Compound, Symmetry, System, Theory, Remark, Result, measured
Hf1 Si4 W2 Zr1, "Pm, monoclinic", -, GGA-PBEsol, -, DOS near E_F (about ±0.4 eV) 0.497 states/eV per atom, -
Au1 Mn1, "Pm-3m, cubic", keeping the MnPd lattice, PW91, -, DOS near E_F (about ±0.4 eV) 0.558 states/eV per atom; largest local magnetic moment (spin contribution) 3.491 μB, "unstrained Au1 Mn1 (body-centred tetragonal, c/a < 1, P4/mmm): ordered moment = 4.2 μB (for Mn)"
C4 Cr1 Mo1 W2, "Pmm2, orthorhombic", "Pmm2 ordered phase, 44% dissimilar pairs", WC, -, DOS near E_F (about ±0.4 eV) 0.247 states/eV per atom, -
Mo3 Re1 S8, "Pmm2, orthorhombic", -, optB86b-vdW, -, DOS near E_F (about ±0.4 eV) 0.241 states/eV per atom, -
hP12-tungsten diboride, "P63/mmc, hexagonal", -, PW91, -, DOS near E_F (about ±0.4 eV) 0.281 states/eV per atom, -
Mo1 N2 Ru1, "P-3m1, trigonal", -, GGA-PBEsol, "doubtful: the cells may differ in a second way, such as a distortion that only some of them made, so their differences needn't come from the stated change", DOS near E_F (about ±0.4 eV) 0.752 states/eV per atom, -
rhombohedral elemental antimony, -, -, r²SCAN, doubtful, DOS near E_F (about ±0.4 eV) 0.135 states/eV per atom, -
NbZrCrN3, I4mm, -, r²SCAN, -, DOS near E_F (about ±0.4 eV) 0.349 states/eV per atom; largest local magnetic moment (spin contribution) 2.538 μB, -
Co1 Ni1 Ru2 Si8, "R3m, rhombohedral", -, vdW-DF-cx, -, DOS near E_F (about ±0.4 eV) 0.362 states/eV per atom, -
Pb2SnNb3O9, P-3m1, -, RPBE, -, DOS near E_F (about ±0.4 eV) 0.359 states/eV per atom, -
As2 V1 Y1, "P4/mmm, tetragonal", +1.5% equibiaxial strain in (001), LDA, -, DOS near E_F (about ±0.4 eV) 0.825 states/eV per atom; largest local magnetic moment (spin contribution) 2.326 μB, -
Au3 Cu4 In1 Sn4, "P4mm, tetragonal", +1.6% equibiaxial strain in (001), WC, -, DOS near E_F (about ±0.4 eV) 0.333 states/eV per atom, -
In3Na5O4, Pmm2, "+1% uniaxial strain along [010], other dimensions held", GGA-PBE, doubtful, DOS near E_F (about ±0.4 eV) 0.128 states/eV per atom, -
Nb2 O8 Ti1 W1, "Pm, monoclinic", +1.6% equibiaxial strain in (001), r²SCAN, -, DOS near E_F (about ±0.4 eV) 0.486 states/eV per atom; ⟨σ_∥⟩ (tension positive) 4.344 GPa, -
Ga2 Li1 Pd1, "Pm-3m, cubic", -, GGA-PBEsol, -, DOS near E_F (about ±0.4 eV) 0.304 states/eV per atom; energy difference ΔE with respect to the Fm-3m ordered configuration 70.97 meV atom⁻¹, -
Au1 In2 Ni1, "P2/m, monoclinic", -, revTPSS, -, DOS near E_F (about ±0.4 eV) 0.375 states/eV per atom, -
TiTaNbCo9, P4mm, +2% biaxial strain in the (001) plane, GGA-PBEsol, -, DOS near E_F (about ±0.4 eV) 1.220 states/eV per atom, -
Mn2 O4 S1, "P2/c, monoclinic", keeping the Zn2SO4 lattice, GGA-PBE, doubtful, DOS near E_F (about ±0.4 eV) 0.127 states/eV per atom; spin polarization around the Fermi energy -52.34 %, -
MoReSe4, P-3m1, -, GGA-PBE, -, DOS near E_F (about ±0.4 eV) 0.466 states/eV per atom, -
Li3FeN2, Ibam, at 12 GPa, RPBE, -, DOS near E_F (about ±0.4 eV) 0.343 states/eV per atom; spin polarization around the Fermi energy -40.40 %; largest local magnetic moment (spin contribution) 0.738 μB, -
La1 Pb3, "Pm-3m, cubic", -, WC, -, DOS near E_F (about ±0.4 eV) 0.595 states/eV per atom, -
Al8 Cu2 Pt1 Ru1, "C2, monoclinic", -0.5% equibiaxial strain in (001), GGA-PBEsol, -, DOS near E_F (about ±0.4 eV) 0.450 states/eV per atom, -
Au5 Cu3 Sn8, "P-3m1, trigonal", -, GGA-PBE, -, DOS near E_F (about ±0.4 eV) 0.348 states/eV per atom, -
B1 In3 N6 Y2, "Pmm2, orthorhombic", at 4 GPa, GGA-PBEsol, -, DOS near E_F (about ±0.4 eV) 0.138 states/eV per atom, -